Calculated properties

Hg2SeTe (P-4m2), on the lattice of Cd2SeTe by DFT (PBE) (remark: without LO-TO splitting) → highest optical phonon frequency at Γ 142 cm⁻¹